Simulation summary

NiTe<sub>2</sub> in P-3m1, No. 164, on the lattice of PdTe2 / DFT-PBEsol (remark: doubtful) / free-carrier plasma energy averaged over all directions: 4.813 eV / basal-plane Drude plasma energy ħω_p: 4.986 eV / orientation-averaged ρλ product: 13.97 10⁻¹⁶ Ω m² / ρ<sub>0λ</sub> within the basal plane: 13.21 10⁻¹⁶ Ω m²